{"compound": "bare monoclinic HfO2(-111)", "system": "F atom (bonded to W, and to Hf of the surface; one of 2 alike) of intact adsorbed WF6, coverage 0.76 per nm²", "method": "r2SCAN on r2SCAN+rVV10 geometries", "remark": "at best metastable, as a reacted form is lower", "Bader charge of F (ground state) [e]": -0.73, "Bader charge of F (with the core hole, counting its charge) [e]": -0.02, "adsorbate's gain of Bader electrons with the core hole (which overstates the charge transfer)": 0.19, "range of the initial-state F 1s shifts over the like atoms (highest less lowest) [eV]": 0.10}
{"compound": "HfZrO4", "space_group": "Pc", "system": "F on O's site next to Si on Hf's site, polar orthorhombic phase, Hf and Zr in alternate (001) planes, charge +1, on the O site with 2 Hf at 2.04 to 2.13 Å and 1 Zr at 2.17 Å, atom: F with 1 Hf at 2.07 Å, 1 Zr at 2.19 Å and 1 O at 2.63 Å, part of the defect", "method": "DFT-r2SCAN", "Bader charge of F (ground state) [e]": -0.78}
{"compound": "Si(100)-(2×1), with one F on each dimer atom", "system": "surface F atom (bonded to Si, and to Al of the adsorbate; level with the adsorbate-free surface's top heavy atom) beside reacted AlMe2Cl (split into CH3AlClF (with F from the slab, on F) and CH3 (on Si)), coverage 0.85 per nm²", "method": "r2SCAN on r2SCAN+rVV10 geometries", "remark": "other products may be lower", "Bader charge of F (ground state) [e]": -0.91, "Bader charge of F (with the core hole, counting its charge) [e]": -0.12}
{"compound": "bare a-InGaZnO₄", "system": "F atom (bonded to B; one of 2 alike) of intact adsorbed BF3, 0.86 nm⁻² coverage", "method": "r2SCAN on r2SCAN+rVV10 geometries", "remark": "one small patch, and a learned potential made the glass", "Bader charge of F (ground state) [e]": -0.83, "Bader charge of F (with the core hole, counting its charge) [e]": 0.01, "adsorbate's gain of Bader electrons with the core hole (which overstates the charge transfer)": 0.13, "range of the initial-state F 1s shifts over the like atoms (highest less lowest) [eV]": 0.09}
{"compound": "Ru(0001), with a full layer of H in fcc hollows", "system": "F atom (in HF, which has no bond to the surface; bonded to H) of reacted XeF2 (split into Xe (with no bond to the surface), F (on Ru) and HF (with H from the slab, with no bond to the surface)), coverage 0.99 per nm²", "method": "r2SCAN on r2SCAN+rVV10 geometries", "remark": "other products may be lower", "Bader charge of F (ground state) [e]": -0.79, "Bader charge of F (with the core hole, counting its charge) [e]": -0.09, "adsorbate's gain of Bader electrons with the core hole (which overstates the charge transfer)": 0.36}
{"compound": "Ir(111) with a quarter monolayer of O adsorbed at fcc hollows in a (2×2) pattern", "system": "F atom (bonded to Ir of the surface; one of 2 alike) of reacted F2 (split into 2 × F (on Ir)), 0.98 nm⁻² coverage", "method": "r2SCAN on r2SCAN+rVV10 geometries", "remark": "other products may be lower", "Bader charge of F (ground state) [e]": -0.56, "Bader charge of F (with the core hole, counting its charge) [e]": 0.02, "adsorbate's gain of Bader electrons with the core hole (which overstates the charge transfer)": 0.43}
{"compound": "clean α-Al₂O₃(0001) slab", "system": "F atom (in C2F3O2; bonded to C; one of 2 alike) of reacted CF3COOH (split into C2F3O2 (on Al) and H (on O)), 0.73 nm⁻² coverage", "method": "r2SCAN on r2SCAN+rVV10 geometries", "remark": "other products may be lower", "Bader charge of F (ground state) [e]": -0.66, "Bader charge of F (with the core hole, counting its charge) [e]": 0.07, "adsorbate's gain of Bader electrons with the core hole (which overstates the charge transfer)": 0.09}
{"compound": "alpha-quartz SiO2", "space_group": "P3221", "system": "S on O's site next to interstitial F, charge +1, atom: F with 1 S at 1.63 Å, part of the defect", "method": "DFT-r2SCAN", "Bader charge of F (ground state) [e]": -0.66}
{"compound": "TiN(111) with a complete O monolayer at the would-be N positions and 1/3 ML of H bound to O", "system": "F atom (in HF, which has no bond to the surface; bonded to H; donating an H bond to O) of reacted hexafluorobutadiene (split into C4HF5 (with H from the slab, with no bond to the surface) and HF (with H from the slab, with no bond to the surface)), 1.08 nm⁻² coverage", "method": "r2SCAN on r2SCAN+rVV10 geometries", "remark": "an idealized termination; other products may be lower", "Bader charge of F (ground state) [e]": -0.84, "Bader charge of F (with the core hole, counting its charge) [e]": -0.06, "adsorbate's gain of Bader electrons with the core hole (which overstates the charge transfer)": 0.19}
{"compound": "NH₂/NH-terminated β-Si₃N₄(0001) with 6.0 NH₂ nm⁻² and 6.0 NH nm⁻²", "system": "F atom (in F5Mo; bonded to Mo; F-Mo 1.90 Å; one of 4 alike) of the adsorbed product of the step N-H* + MoF6 → N-MoF5* + HF, 0.67 nm⁻² coverage", "method": "r2SCAN on r2SCAN+rVV10 geometries", "remark": "the product may have lower forms", "Bader charge of F (ground state) [e]": -0.65, "Bader charge of F (with the core hole, counting its charge) [e]": 0.02, "adsorbate's gain of Bader electrons with the core hole (which overstates the charge transfer)": 0.25, "range of the initial-state F 1s shifts over the like atoms (highest less lowest) [eV]": 0.28}